Computed values

- Zn4CdS2Te3 (R3m): Stillinger-Weber (force field) softest optical mode frequency at q = 0 (negative if unstable) 39.12 cm^-1
- TlK4F5 (I4): r2SCAN softest optical mode frequency at q = 0 (negative if unstable) -32.12 cm^-1, directionally averaged long-wavelength refractive index 1.522, Δn (ne − no) 0.030
- HgNa2Rb2P2 (R-3m): PET-MAD-S 1.6+D3(BJ) (machine-learned potential) softest optical mode frequency at q = 0 (negative if unstable) 37.42 cm^-1, orientation-averaged phonon thermal conductivity at 300 K 0.883 W/(m K), 300 K lattice thermal conductivity (LTC) transverse to the c axis 0.886 W/(m K), lattice contribution to the c-axis thermal conductivity at 300 K 0.878 W/(m K), average lattice thermal conductivity of the isotopically pure crystal at 300 K 0.884 W/(m K)
- MgSiPAs (I212121): r2SCAN softest optical mode frequency at q = 0 (negative if unstable) 103.7 cm^-1, mean high-frequency relative permittivity 8.195, directionally averaged long-wavelength refractive index 2.863